{"formula": "SiO2 on (001)-oriented Si (structure model 2)", "case": "Si dangling bond (backed by three Si, a model of the Pb1 centre) near the interface, 1.1 Å into the Si from interface 2, total charge +1, reaction: Si-H + H on an anion → bare Si + H2", "xc": "DFT (r2SCAN)", "remark": "one path at one site in one model; the H2 is bound to the site; the same calculation in HSE06 missed its lab check", "initial-state energy relative to the isolated neutral dangling bond, gas-phase H2 and a hole at the Si valence-band maximum [eV]": 0.24, "energy of the activated complex (ref. neutral DB alone, H2(g) and one hole at the Si VB edge) [eV]": 0.79, "final-state energy minus the summed energies of the lone neutral dangling bond, gas-phase H2 and a hole at the Si valence band edge [eV]": 0.44}
{"formula": "Si_2O≡Si dangling bond near the interface in Si(001)/SiO2/HfO2", "case": "0.6 Å into the Si from interface 1, the upper (001) face of Si against SiO2, total charge +1, reaction: Si-H + H in a bond of the channel → bare Si + H2", "xc": "hybrid DFT (HSE06)", "remark": "one path at one site in one model; the reactants have a lower arrangement; this method missed its lab check", "initial-state energy relative to the isolated neutral dangling bond, gas-phase H2 and a hole at the Si valence-band maximum [eV]": -0.51}